| formula | space group | system | functional | remark | result |
|---|---|---|---|---|---|
| ZnPbP2 | I-42d | - | PET-OMAD-S (machine-learned potential) | - | atomic volume 23.5 Å³/atom |
| Cs2Ni4Se3S | Amm2, no. 38 | - | DFT-r2SCAN | - | θD^el 201.4 K |
| AuNi2In | F222, no. 22 | - | SevenNet-0 (machine-learned potential) | - | atomic volume 15.1 Å³/atom |
| Ti5NbC2N4 | Amm2, no. 38 | - | DFT-PBEsol | - | ΔEf -1.02 eV atom⁻¹ |
| Ti3S5Te | P31m | - | rVV10 | - | atomic volume 21.4 Å³/atom |
| thortveitite-type scandium pyrogermanate | C2/m, no. 12 | +3% biaxial strain in the (100) plane | DFT-PBEsol | without LO-TO splitting | highest optical phonon frequency at Γ 965 cm⁻¹ |
| Cu2CdGeSe2Te2 | Fmm2, no. 42 | - | DFT-r2SCAN | - | atomic volume 25.8 Å³/atom |
| Sr2NiZnN | P4/mmm | - | PBEsol+DMFT | - | maximum PM-phase persistent d-shell moment 0.000 μ_B; largest instantaneous d-shell moment m_inst 0.638 μ_B; quasiparticle mass renormalisation 1.004 |
| SrAgIn | Imm2 | - | AM05 | doubtful: it includes the strain energy of another functional's geometry | ΔEf -0.37 eV atom⁻¹ |
| Zr3SSe3Te2 | P3m1, no. 156 | - | HSE06+D3(BJ) | - | ΔEf -1.42 eV atom⁻¹ |
| RbCaH2F | P4/mmm, no. 123 | +0.8% uniaxial strain along [100] | N12 | - | lowest zone-centre optic mode frequency (negative when imaginary) 63.38 cm⁻¹; ⟨ε∞⟩ 2.744; n∞ (orientational average) 1.657 |
| silver aluminium telluride (AgAlTe2) | R-3m, no. 166 | - | PET-OMat-S+D3(BJ) (machine-learned potential) | - | C11 66.60 GPa; C12 22.18 GPa; C13 25.81 GPa; C33 177.3 GPa; C44 -0.72 GPa |
| PbLa2SnO6 | R3 | - | DFT-PBEsol | - | static dielectric constant 22.3 |
| RhSn2 | Fm-3m, no. 225 | -2% biaxial strain in the (001) plane | DFT-PBEsol | - | density of states within about 0.2 eV of the Fermi energy 0.372 states/eV per atom; mean Fermi velocity ⟨vF⟩ 8.377 10⁵ m/s; ΔE vs. the undeformed cell 7.868 meV atom⁻¹; average in-plane stress (σxx + σyy)/2 (tensile > 0) -3.116 GPa |
| Ca2HgNSb | P4/mmm, no. 123 | - | optB86b-vdW | - | atomic volume 21.7 Å³/atom |
| TiPtS2Se2 | P-3m1, no. 164 | - | r2SCAN+D3(BJ) | - | lattice constant a 3.538 Å; lattice constant c 11.24 Å; theoretical density 6.336 g/cm^3; mean nearest-neighbour (NN) spacing 2.466 Å; smallest first-neighbour distance of selenium 2.546 Å; d_max from Se to its first coordination shell 2.546 Å |